With PBEsol, we obtain for NiCo2Ge2 (space group P3m1, No. 156) a formation energy from the elements of -0.22 eV/atom.
Calculations on RhAl (space group P4/mmm) with HSE06 yield a density of states within about 0.2 eV of the Fermi energy of 0.178 states/eV per atom and a mean magnitude of the group velocity on the Fermi surface of 7.218 10⁵ m/s.
With DD-RSH-CAM+SOC, we obtain for BaSnF6 (space group R-3m) (+1% uniaxial strain along [11-20]) a calculated minimum direct band gap of 11.88 eV.
With PBEsol, we obtain for Pb8Si7C (space group R3m) an incompressibility of 49 GPa.
Calculations on Ti3Mo2WGe2Si (space group Amm2, No. 38) with MACE-MPA-0 (machine-learned potential) yield an aggregate shear-wave velocity V_S of 3.284 km/s and a θ_D from the mean sound velocity of 437.3 K.
With GW (G0W0 from r2SCAN), we obtain for CaZrSe2 (space group P63/mmc) a calculated electronic band gap of 0.42 eV.
With PBEsol, we obtain for Pt4Pd6LiAu (space group I4/mmm, No. 139) a mean atomic volume of 14.7 A^3/atom.
Calculations on NbPt2Ni (space group I-4m2, No. 119) with PBEsol yield an elastic stiffness constant C13 of 206.2 GPa, an elastic stiffness constant C33 of 381.8 GPa, an elastic stiffness constant C44 of 131.3 GPa, a direction-averaged Drude plasma frequency of 4.388 eV, an in-plane Drude plasma frequency of 4.464 eV and an unscreened plasma frequency along c of 4.233 eV.
With MACE-MPA-0 (machine-learned potential), we obtain for Mg3HgSSe3 (space group Amm2) a θ_D from the mean sound velocity of 226.2 K.
With HSE06, we obtain for TiRu2CN2 (space group Cm) (on the lattice of TiMo2CN2) a density of states within about 0.2 eV of the Fermi energy of 0.345 states/eV per atom.
With r2SCAN, we obtain for Li2InGaS4 (space group I-4, No. 82) (remark: without LO-TO splitting) a highest Γ-point phonon frequency of 386 cm^-1.
With HSE06, we obtain for YRu2GaSi (space group I4mm) a calculated electronic band gap of 0.00 eV.
Calculations on InGaNAs (space group R3m, No. 160) with N12 yield a lowest Γ-point phonon frequency excluding acoustic modes (imaginary reported as negative) of 32.93 cm^-1.
Calculations on hexagonal FeGe with LAK yield a density of states within about 0.2 eV of the Fermi energy of 0.464 states/eV per atom, a degree of spin polarisation around E_F of -3.07 % and a largest atomic spin magnetic moment of 2.558 μ_B. In the lab, FeGe (P6/mmm) shows an ordered moment of 1.7 μB (hexagonal, for Fe, neutron diffraction).
Calculations on Ga5N3O3 (space group Pmm2, No. 25) with HSE06 yield a formation energy from the elements of -1.12 eV/atom.
Calculations on Pb4SSe3 (space group Pmmm) with M05 yield a calculated electronic band gap of 1.48 eV.
With HSE06, we obtain for BaInGe (space group P3m1, No. 156) a calculated electronic band gap of 0.00 eV.
Calculations on AlScN2 (space group C2/m, No. 12) (+1.5% biaxial strain parallel to (100)) with r2SCAN-L yield a mean atomic volume of 10.2 A^3/atom.
Calculations on Cu2TeBr6 (space group R-3, No. 148) with rVV10 (remark: doubtful) yield a hole eff. mass (directional harmonic avg.) of 1.988 m_e.
Calculations on Zr3MoSi2 (space group Fmm2, No. 42) with MACE-MPA-0 (machine-learned potential) (remark: without LO-TO splitting) yield a highest Γ-point phonon frequency of 239 cm^-1.
Calculations on HfZrTa4 (space group F-43m, No. 216) with r2SCAN+rVV10+SOC yield a formation energy from the elements of 0.10 eV/atom.
With MACE-MPA-0 (machine-learned potential), we obtain for LaNbO4 (space group I41/a) (+1.6% biaxial strain in the (001) plane) a strain energy E_s of 4.810 meV per atom and a half-trace of the in-plane stress tensor (compression negative) of 3.236 GPa.
Calculations on Zn5S4Te (space group I-4m2) with LDA (remark: without LO-TO splitting) yield a highest Γ-point phonon frequency of 327 cm^-1.
Calculations on LiNbO2 (space group P63/mmc) (+3% uniaxial strain along [11-20]) with PBEsol yield a lowest Γ-point phonon frequency excluding acoustic modes (imaginary reported as negative) of 65.83 cm^-1.